DFT results

| crystal | symmetry | system | theory | remark | surface energy γ [J/m^2] |
|---|---|---|---|---|---|
| BaNiGa2 | R-3m | (10-10) surface, 3.6 Å film | WC | doubtful: it includes the strain energy of another functional's geometry | 1.18 |
| Hf2TiNi intermetallic | P4/mmm, #123 | (110)-oriented surface, 8.8 Å film | DFT (LDA) | doubtful: it includes the strain energy of another functional's geometry | 2.19 |
| calcium copper silicide (CaCu2Si) | R-3m, #166 | (10-10)-oriented surface, 4.7 Å film | DFT-HSE06 | doubtful: it includes the strain energy of another functional's geometry | 1.10 |
| Ti2CoIn intermetallic | C2/m, #12 | (100)-oriented surface, 12.3 Å film | r2SCAN+rVV10 | - | 1.96 |
| WNi2 intermetallic | P6/mmm, #191 | (10-10)-oriented surface, 3.5 Å film | WC | doubtful: it includes the strain energy of another functional's geometry | 3.10 |
| K2PdS2 | Immm | (100) surface, 9.0 Å film | MACE-MPA-0 (machine-learned potential) | - | 0.70 |
| potassium barium antimonide (KBaSb) | P63/mmc, #194 | (10-10)-oriented surface, 10.3 Å film | DFT-HSE06 | doubtful: it includes the strain energy of another functional's geometry | 0.80 |
| Ta5Mo2 intermetallic | C2/m, #12 | (001)-oriented surface, 14.3 Å film | DFT-PBEsol | - | 3.20 |
| MgIrRhAl | F-43m | (110) surface, 6.4 Å film | vdW-DF2 | - | 1.56 |
| TaPt intermetallic | P4/mmm, #123 | (110)-oriented surface, 5.9 Å film | DFT (LDA) | doubtful: it includes the strain energy of another functional's geometry | 3.16 |
| Y4CoAg intermetallic | C2/c, #15 | (110)-oriented surface, 13.5 Å film | DFT-r2SCAN | doubtful: it includes the strain energy of another functional's geometry | 0.89 |
| Al3B2As5 | I-4m2, #119 | (100)-oriented surface, 5.6 Å film | PET-MAD-S 1.6 (machine-learned potential) | - | 0.92 |